DFT results

r2SCAN+rVV10 predicts that Al2In4S9 (space group Cmc2_1, No. 36) has a formation energy from the elements of -0.93 eV atom⁻¹.